Calculated properties

r²SCAN predicts that YMgCo₃Si [R3, No. 146] has a calculated electronic band gap of 0.0 eV.
HSE gives Au5BrCl4 [C2/m] a calculated electronic band gap of 2.7 eV.